Calculated properties

Q: What does r2SCAN with semicore states give for an O atom (bonded to 3 Zn at 1.87 to 1.91 Å) in amorphous GaZnO_x (Ga/Zn = 1/2) (defect-free, melt-quenched sample 7) (remark: such values missed their lab check; a learned potential made the glass)?
A: The nuclear quadrupole coupling constant C_Q of ¹⁷O is 3.68 MHz.

Q: What does HSE06 give for free-standing 1T-HfSe2 monolayer with Si at the Se site (remark: depends on the cell's size; such values missed their lab check)?
A: The (0/-) charge transition level above the VBM is 1.04 eV, the (0/-) charge transition level below the CBM is 0.32 eV and the position of the 0/-1 defect transition level relative to E_vac is -5.09 eV.

Task: estimate the RPBE//rev-vdW-DF2 result for an adsorbed CH3O layer on ZrAl3(110) (D0₂₃ structure, Al-terminated) (in-plane cell area 1.47 nm²) (remark: not checked against measurements; the surface itself rearranges; may be far too high, as forms that rebuild the surface were set aside).
Answer: ΔE_f per adsorbate at θ = 11.6 nm⁻² (ref. CH4(g), H2O(g), H2(g)) 0.87 eV and ΔE_f per adsorbate at θ = 12.9 nm⁻² (ref. CH4(g), H2O(g), H2(g)) 1.10 eV

Task: estimate the r2SCAN result for monoclinic (P21/c) HfO2 with La on 3.12% of the cation sites, Y on 3.12% of the cation sites and compensating vacancies on 1.56% of the O sites (stress-free, one quasi-random Hf30LaYO63 cell) (remark: not checked against measurements).
Answer: computed E_g (counting any defect levels) 4.07 eV

Task: estimate the r2SCAN molecular dynamics result for the recoil ejection of SiCl3 from the surface of Si(111), with one H on each top Si atom, then modified (added HCl: 5.2 per nm²) (kick along the outward normal to the group SiCl3 as a whole, which has 1 Si-Si bond to the surface and whose Si lies 1.72 Å below the highest atom, 1.15 nm² cell at 0 K, one trajectory after a recoil of 6.102 eV, the departing fragment being the kicked atoms with any ligands that hung on them, less any that have broken away).
Answer: rise of the departing fragment at 185.59 fs 3.51 angstrom

Q: What does RPBE//rev-vdW-DF2 give for the reaction MoCp2* → Mo(Cp)* + (Cp)* on Si-terminated hexagonal MoSi2(10-11) (remark: this method puts whole depositions too far uphill; the surface itself rearranges)?
A: The reaction energy relative to isolated adsorbed species, without coadsorbate interactions is -0.61 eV.

Task: estimate the PBEsol result for the band of the torsion of OH bonded to Si (one mode per cell) at the reacting site before the step O-Ru(C5H5)(CO)2* + H2O → O-Ru(OH)(CO)2* + CpH (earlier: RuCpEt(CO)2 binds at O-H and loses Et as C2H6) on α-cristobalite SiO2(101) with a single-silanol density of 4.9 nm⁻² (in-plane cell area of 1.6 nm²) (remark: not checked against measurements; less sure, as it couples to atoms that were held).
Answer: IR intensity per cell from the dynamic dipole normal to the surface 1.5 km/mol

Q: What does r2SCAN give for an ordered alloy with As on 1 of 16 Mo sites in Mo (Im-3m) (neutral Mo15As cell of symmetry Pm-3m, in tension along [100], other stresses relaxed)?
A: The ε_trans (⊥ load, ⊥ [010]) at ε_axial = +13.4% is -4.0 %, the ε_trans (⊥ load, ⊥ [010]) at ε_axial = +15% is -4.6 % and the ε_trans (⊥ load, ⊥ [010]) at ε_axial = +17.5% is -5.8 %.

Task: estimate the result of a mean-field microkinetic model on rev-vdW-DF2 (worse than guessing on published processes) for thermally driven ALD of Rh on Rh(100) with (1,5-cyclooctadiene)(2,4-pentanedionato)rhodium followed by O3 (doses: 10 Pa for 2 s then 100 Pa for 10 s, with 5 s purges, acac: acetylacetonate, cod: 1,5-cyclooctadiene) (remark: this model missed its lab check; the model has no sink for the precursor's carbon, so any that stays limits growth; no sign that the precursor is stable; saturation is unsure, as dense layers rebuild the surface; the precursor may go on decomposing, so the real window may end far lower; the film may be impure).
Answer: upper temperature limit of the ALD window (scanned from 50 to 400 °C) 400 °C

Q: What does r2SCAN on r2SCAN+rVV10 geometries give for a surface N atom (bonded to 3 Si; 2.0 Å below the adsorbate-free surface's top heavy atom; one of 3 alike) beside intact adsorbed HNMe2 on clean β-Si3N4(10-10) slab (adsorbed at a surface density of 0.76 × 10¹⁴ per cm²) (remark: a bond of the surface opens)?
A: The N Bader charge (ground state) is -2.32 e, the Bader charge of N with the core hole (hole charge included) is -1.75 e and the full span of initial-state N 1s XPS shifts within the set of like atoms (highest − lowest) is 0.32 eV.

Q: What does HSE06 give for N substituting for O (NO) in YAG (Y3Al5O12)?
A: The nearest-neighbour distance d_NN of N (neighbour: O), charge +3 is 1.25 angstrom and the N dopant offset from the lattice site at q = +3 is 0.70 angstrom.

Task: estimate the r2SCAN+rVV10//rev-vdW-DF2 result for the reaction Si2H6* → 2 SiH3* on Si-terminated PtSi(011) (axes b < a < c) precovered with 4.4 PF3 per nm² (in-plane cell area 1.58 nm²) (remark: not checked against measurements; the layer rearranges into a lower form than its reference; an adsorbed state may be short-lived; the search may have missed a lower arrangement of the layer).
Answer: reaction energy relative to isolated adsorbed species, without coadsorbate interactions -1.90 eV